DFT results

With r2SCAN+rVV10, we obtain for the reaction Si-O + HF → Si-F + H-O of one molecule with one Si-O bond in SiO2 glass of ordinary density modelled by the bond-switching method (before reaction, molecule next to a 1.62 Å scissile bond chosen as representative, where the attacked silicon has 4 O ligands and the leaving oxygen binds 2 Si at 157° to the bond) (remark: the glass is a bond-switching model) an atoms-in-molecules (AIM) charge on the Si undergoing attack of 3.27 e, a Bader charge on the leaving O atom of -1.65 e, a Bader charge on the F atom of the molecule of -0.79 e and a net Bader charge on the transferring H of 0.75 e.
Calculations on the reaction Si-H + H2S → Si-SH + H2 of one molecule with one Si-H bond in amorphous hydrogenated silicon carbonitride (a-SiCN:H) containing 39 at.% hydrogen (Si36N22C28H54 model) (at one 1.5 Å bond picked for a low transition state, with the attacked Si bonded to 2 H, 1 N and 1 C, and the leaving H to 1 Si, before the molecule comes) with r2SCAN+rVV10 (remark: the glass is a bond-switching model) yield an atoms-in-molecules (AIM) charge on the Si undergoing attack of 2.79 e and a Bader charge on the leaving H atom of -0.68 e.
With r2SCAN+rVV10, we obtain for the reaction Si-H + H2O → Si-OH + H2 of one molecule with one Si-H bond in amorphous hydrogenated silicon carbonitride (a-SiCN:H) containing 21 at.% hydrogen (Si46N32C26H28 model) (at one 1.49 Å bond picked as typical, with the attacked Si bonded to 1 H, 1 N and 2 C, and the leaving H to 1 Si, before the molecule comes) (remark: the glass is a bond-switching model) an atoms-in-molecules (AIM) charge on the Si undergoing attack of 2.78 e and a Bader charge on the leaving H atom of -0.68 e.
With r2SCAN+rVV10, we obtain for the reaction Si-O + HF → Si-F + H-O of one molecule with one Si-O bond in a-MgSiO3 (at one 1.61 Å bond picked as typical, with the attacked Si bonded to 4 O, and the leaving O to 2 Si and 1 Mg at angles of 126° and 130° to the bond, before the molecule comes) (remark: a learned potential made the glass) an atoms-in-molecules (AIM) charge on the Si undergoing attack of 3.24 e and a Bader charge on the leaving O atom of -1.65 e.
Calculations on the reaction Si-CH3 + HCl → Si-Cl + CH4 of one molecule with one Si-CH3 bond in porous organosilicate glass (SiCOH) with a CH3:Si ratio of 2:3 (Si27C18O45H54 model) (at one 1.84 Å bond picked for a low transition state, with the attacked Si bonded to O at 1.62, O at 1.62, O at 1.63 and C at 1.84 Å, and the leaving C to 3 H and 1 Si at angles of 111°, 111° and 112° to the bond, in the product) with r2SCAN+rVV10 (remark: the glass is a bond-switching model) yield an atoms-in-molecules (AIM) charge on the Si undergoing attack of 3.20 e and a Bader charge on the Cl atom of the molecule of -0.77 e.
Calculations on the reaction Si-O + NH3 → Si-NH2 + H-O of one molecule with one Si-O bond in a-Si4O5N2 (in the TS for cleavage of one 1.65 Å bond selected for a low saddle-point energy, between the attacked Si (bonded to 2 O, 2 N) and the leaving O (bonded to 2 Si, bond angle 91°)) with r2SCAN+rVV10 (remark: a learned potential made the glass) yield an atoms-in-molecules (AIM) charge on the Si undergoing attack of 3.15 e, a Bader charge on the leaving O atom of -1.52 e, a Bader charge on the N atom of the molecule of -1.58 e and a net Bader charge on the transferring H of 0.56 e.
Calculations on the reaction Si-H + HBr → Si-Br + H2 of one molecule with one Si-H bond in Si44N62H26 model of a-SiN:H with 20% hydrogen content (at one 1.47 Å bond picked for a low transition state, with the attacked Si bonded to 1 H and 3 N, and the leaving H to 1 Si, before the molecule comes) with r2SCAN+rVV10 (remark: the glass is a bond-switching model) yield an atoms-in-molecules (AIM) charge on the Si undergoing attack of 2.96 e and a Bader charge on the leaving H atom of -0.66 e.
With r2SCAN+rVV10, we obtain for the reaction Si-F + HF → Si-F + HF of one molecule with one Si-F bond in FSG (SiOF) with 7 at.% F (modeled as Si36F8O68) (at one 1.58 Å bond picked as typical, with the attacked Si bonded to F at 1.58, O at 1.60, O at 1.61 and O at 1.61 Å, and the leaving F to 1 Si, before the molecule comes) (remark: the glass is a bond-switching model) an atoms-in-molecules (AIM) charge on the Si undergoing attack of 3.28 e and a Bader charge on the leaving F atom of -0.85 e.
Calculations on the reaction Si-N + NH3 → Si-NH2 + H-N of one molecule with one Si-N bond in a-Hf2Si2O5N2 (at one 1.69 Å bond picked as typical, with the attacked Si bonded to 2 O and 2 N, and the leaving N to 3 Si at angles of 120° and 151° to the bond, in the product) with r2SCAN+rVV10 (remark: a learned potential made the glass; other bonds change too; the attacked bond doesn't fully break) yield an atoms-in-molecules (AIM) charge on the Si undergoing attack of 3.17 e, a Bader charge on the leaving N atom of -2.02 e, a Bader charge on the N atom of the molecule of -1.72 e and a net Bader charge on the transferring H of 0.44 e.
Calculations on the reaction Si-O + HF → Si-F + H-O of one molecule with one Si-O bond in Si32C16O48H32 supercell representing OSG (SiCOH) with one CH2 bridge per three oxygen bridges (prior to gas exposure, at one typical 1.62 Å bond between the Si to be attacked (bound to 4 O) and the leaving O (bound to 2 Si, bond angle 144°)) with r2SCAN+rVV10 (remark: the glass is a bond-switching model) yield an atoms-in-molecules (AIM) charge on the Si undergoing attack of 3.27 e and a Bader charge on the leaving O atom of -1.64 e.
Calculations on the reaction Si-N + H2S → Si-SH + H-N of one molecule with one Si-N bond in a-Si3N4 (in the activated complex for reaction at Si in 4-fold N coordination, cleaving a typical 1.65 Å bond to N that links 2 Si at an angle of 129°) with r2SCAN+rVV10 (remark: a learned potential made the glass; other bonds change too; the highest of 2 saddles; the attacked bond doesn't fully break; the search may have missed a lower form) yield an atoms-in-molecules (AIM) charge on the Si undergoing attack of 3.12 e, a Bader charge on the leaving N atom of -2.20 e, a Bader charge on the S atom of the molecule of -0.25 e and a net Bader charge on the transferring H of -0.01 e.
With r2SCAN+rVV10, we obtain for the reaction Si-O + H2 → Si-H + H-O of one molecule with one Si-O bond in borophosphosilicate glass with a 3:2:14 molar ratio of boron to phosphorus to silicon (model composition Si28B6P4O75) (product of attack on a representative 1.61 Å Si–O bond, attacked Si initially coordinated by 4 O, leaving O by 2 Si at 137° to that bond) (remark: the glass is a bond-switching model) an atoms-in-molecules (AIM) charge on the Si undergoing attack of 3.13 e, a Bader charge on the leaving O atom of -1.44 e, an AIM charge on the attacking hydrogen atom from the reactant molecule of -0.66 e and a net Bader charge on the transferring H of 0.64 e.
Calculations on the reaction Si-O + HF → Si-F + H-O of one molecule with one Si-O bond in amorphous Si44O66 (SiOₓ, x = 1.5) (product of attack on a representative 1.64 Å Si–O bond, attacked Si initially coordinated by 4 O, leaving O by 2 Si at 124° to that bond) with r2SCAN+rVV10 (remark: the glass is a bond-switching model) yield an atoms-in-molecules (AIM) charge on the Si undergoing attack of 3.26 e, a Bader charge on the leaving O atom of -1.45 e, a Bader charge on the F atom of the molecule of -0.88 e and a net Bader charge on the transferring H of 0.65 e.
With r2SCAN+rVV10, we obtain for the reaction Si-Si + NH3 → Si-NH2 + H-Si of one molecule with one Si-Si bond in hydrogenated amorphous silicon, with 10% H (modelled as H12Si108) (at one 2.48 Å bond picked for a low transition state, with the attacked Si bonded to 1 H and 3 Si, and the leaving Si to 4 Si at angles of 101°, 118° and 126° to the bond, before the molecule comes) (remark: a learned potential made the glass) an atoms-in-molecules (AIM) charge on the Si undergoing attack of 0.75 e and a Bader charge on the leaving Si atom of 0.00 e.
With r2SCAN+rVV10, we obtain for the reaction Si-O + HCl → Si-Cl + H-O of one molecule with one Si-O bond in SiO2 glass with six Si atoms per OH group (represented by Si36O75H6) (before reaction, molecule next to a 1.6 Å scissile bond chosen as representative, where the attacked silicon has 4 O ligands and the leaving oxygen binds 2 Si at 150° to the bond) (remark: the glass is a bond-switching model) an atoms-in-molecules (AIM) charge on the Si undergoing attack of 3.27 e, a Bader charge on the leaving O atom of -1.64 e, a Bader charge on the Cl atom of the molecule of -0.36 e and a net Bader charge on the transferring H of 0.36 e.
With r2SCAN+rVV10, we obtain for the reaction Si-O + H2 → Si-H + H-O of one molecule with one Si-O bond in phosphosilicate glass with one P to eight Si (modelled as Si32P4O74) (at one 1.63 Å bond picked for a low transition state, with the attacked Si bonded to 4 O, and the leaving O to 2 Si at an angle of 132° to the bond, in the product) (remark: the glass is a bond-switching model) an atoms-in-molecules (AIM) charge on the Si undergoing attack of 3.13 e, a Bader charge on the leaving O atom of -1.45 e, an AIM charge on the attacking hydrogen atom from the reactant molecule of -0.66 e and a net Bader charge on the transferring H of 0.66 e.
Calculations on the reaction Si-C + H2O → Si-OH + H-C of one molecule with one Si-C bond in H-free amorphous silicon oxycarbide with 9 at.% C (Si42C10O64 model) (at one 1.89 Å bond picked as typical, with the attacked Si bonded to 2 O and 2 C, and the leaving C to 4 Si at angles of 84°, 103° and 112° to the bond, before the molecule comes) with r2SCAN+rVV10 (remark: the glass is a bond-switching model) yield an atoms-in-molecules (AIM) charge on the Si undergoing attack of 3.01 e and a Bader charge on the leaving C atom of -2.68 e.
With r2SCAN+rVV10, we obtain for the reaction Si-H + HCl → Si-Cl + H2 of one molecule with one Si-H bond in amorphous Si40C44H60 (SiC:H, [H] = 42 at.%) (at one 1.48 Å bond picked as typical, with the attacked Si bonded to H at 1.48, C at 1.85, C at 1.87 and C at 1.89 Å, and the leaving H to 1 Si, in the product) (remark: the glass is a bond-switching model) an atoms-in-molecules (AIM) charge on the Si undergoing attack of 2.79 e and a Bader charge on the Cl atom of the molecule of -0.77 e.
With r2SCAN+rVV10, we obtain for the reaction Si-O + HF → Si-F + H-O of one molecule with one Si-O bond in amorphous Si40O70 (SiOₓ, x = 1.75) (at one 1.63 Å bond picked as typical, with the attacked Si bonded to 3 O and 1 Si, and the leaving O to 2 Si at an angle of 147° to the bond, in the product) (remark: the glass is a bond-switching model; the attacked bond doesn't fully break) an atoms-in-molecules (AIM) charge on the Si undergoing attack of 2.62 e, a Bader charge on the leaving O atom of -1.54 e, a Bader charge on the F atom of the molecule of -0.87 e and a net Bader charge on the transferring H of 0.69 e.
With r2SCAN+rVV10, we obtain for the reaction Si-C + HF → Si-F + H-C of one molecule with one Si-C bond in SiOCN glass (H atomic fraction 11%, model stoichiometry Si40O40N18C10H14) (at one 1.98 Å bond picked for a low product, with the attacked Si bonded to 3 O and 1 C, and the leaving C to 2 H and 2 Si at angles of 101°, 102° and 140° to the bond, with the molecule beside it, before it reacts) (remark: the glass is a bond-switching model) an atoms-in-molecules (AIM) charge on the Si undergoing attack of 3.09 e, a Bader charge on the leaving C atom of -1.35 e, a Bader charge on the F atom of the molecule of -0.79 e and a net Bader charge on the transferring H of 0.75 e.
Calculations on the reaction Si-O + H2O → Si-OH + H-O of one molecule with one Si-O bond in a-Si2N2O (at one 1.64 Å bond picked as typical, with the attacked Si bonded to 1 O and 3 N, and the leaving O to 2 Si at an angle of 114° to the bond, before the molecule comes) with r2SCAN+rVV10 (remark: a learned potential made the glass) yield an atoms-in-molecules (AIM) charge on the Si undergoing attack of 3.15 e and a Bader charge on the leaving O atom of -1.63 e.
With r2SCAN+rVV10, we obtain for the reaction Si-O + HF → Si-F + H-O of one molecule with one Si-O bond in Si30C10O55H30 model of organosilicate glass (SiCOH) with a methyl-to-silicon ratio of 1:3 (at one 1.63 Å bond picked for a low product, with the attacked Si bonded to 3 O and 1 C, and the leaving O to 2 Si at an angle of 151° to the bond, at the transition state) (remark: the glass is a bond-switching model) an atoms-in-molecules (AIM) charge on the Si undergoing attack of 3.13 e, a Bader charge on the leaving O atom of -1.57 e, a Bader charge on the F atom of the molecule of -0.81 e and a net Bader charge on the transferring H of 0.69 e.
With r2SCAN+rVV10, we obtain for the reaction Si-N + H2 → Si-H + H-N of one molecule with one Si-N bond in silicon-rich hydrogenated amorphous silicon nitride (SiN:H) with 13% H (modelled as Si52N56H16) (at one 1.79 Å bond picked as typical, with the attacked Si bonded to 1 H, 2 N and 1 Si, and the leaving N to 3 Si at angles of 108° and 115° to the bond, at the transition state) (remark: the glass is a bond-switching model; other bonds change too) an atoms-in-molecules (AIM) charge on the Si undergoing attack of 2.12 e, a Bader charge on the leaving N atom of -2.10 e, an AIM charge on the attacking hydrogen atom from the reactant molecule of -0.49 e and a net Bader charge on the transferring H of 0.31 e.
With r2SCAN+rVV10, we obtain for the reaction Si-CH3 + HF → Si-F + CH4 of one molecule with one Si-CH3 bond in methyl-terminated OSG (SiCOH) with Me/Si = 1.0 (Si22C22O33H66 cell) (product of attack on Si (linked to 3 O, 1 C) with C leaving (linked to 3 H, 1 Si, at 109°/111°/113° to the bond), for one representative linkage of 1.84 Å) (remark: the glass is a bond-switching model) an atoms-in-molecules (AIM) charge on the Si undergoing attack of 3.27 e and a Bader charge on the F atom of the molecule of -0.85 e.
Calculations on the reaction Si-O + H2O → Si-OH + H-O of one molecule with one Si-O bond in amorphous Na2Si2O5 (at one 1.63 Å bond picked as typical, with the attacked Si bonded to 4 O, and the leaving O to 2 Si and 1 Na at angles of 117° and 122° to the bond, with the molecule beside it, before it reacts) with r2SCAN+rVV10 (remark: a learned potential made the glass; other bonds change too) yield an atoms-in-molecules (AIM) charge on the Si undergoing attack of 3.26 e, a Bader charge on the leaving O atom of -1.65 e, a Bader charge on the O atom of the molecule of -1.31 e and a net Bader charge on the transferring H of 0.65 e.